Task: estimate the r2SCAN result for Mg2Ag5Cd5 (space group C2/m).
Answer: bulk elastic modulus 76 GPa

Q: What does r2SCAN give for Ta$_{5}$Si$_{3}$N (space group P6$_{3}$/mcm)?
A: The bulk elastic modulus is 241 GPa.

Q: What does r2SCAN give for BaCuScTe$_{3}$ (space group Cmcm)?
A: The bulk elastic modulus is 42 GPa.

Task: estimate the r2SCAN result for La$_{4}$Ti$_{3}$O$_{12}$ (space group R$\bar{3}$).
Answer: bulk elastic modulus 165 GPa

Q: What does r2SCAN give for Ra3Co(CN)3 (space group P63/m)?
A: The bulk elastic modulus is 50 GPa.

Q: What does r2SCAN give for CuHg$_{2}$AlTe$_{4}$ (space group Pmn2$_{1}$)?
A: The bulk elastic modulus is 46 GPa.

Q: What does r2SCAN give for Sr$_{2}$Cu$_{6}$P$_{5}$ (space group I4/mmm)?
A: The bulk elastic modulus is 99 GPa.

Task: estimate the r2SCAN result for Zr4TcZn3 (space group P4/mmm).
Answer: bulk elastic modulus 125 GPa

Q: What does r2SCAN+U give for NaNi$_{2}$IO$_{6}$ (space group R$\bar{3}$)?
A: The bulk elastic modulus is 63 GPa.

Task: estimate the r2SCAN+rVV10 result for KGdS$_{2}$ (space group R$\bar{3}$m).
Answer: bulk elastic modulus 48 GPa

Q: What does r2SCAN+rVV10 give for Cs$_{2}$PdCl$_{6}$ (space group Fm$\bar{3}$m)?
A: The bulk elastic modulus is 16 GPa.

Task: estimate the r2SCAN+rVV10 result for NdScBr$_{3}$ (space group C2/m).
Answer: bulk elastic modulus 22 GPa

Task: estimate the r2SCAN+U result for LiCrTiO$_{4}$ (space group Imma).
Answer: bulk elastic modulus 138 GPa

Q: What does r2SCAN give for CuSc$_{5}$S$_{8}$ (space group F$\bar{4}$3m)?
A: The bulk elastic modulus is 80 GPa.

Task: estimate the r2SCAN result for BeGa2O4 (space group R-3).
Answer: bulk elastic modulus 160 GPa

Task: estimate the r2SCAN+rVV10 result for Sc$_{5}$Pt$_{3}$ (space group P6$_{3}$/mcm).
Answer: bulk elastic modulus 111 GPa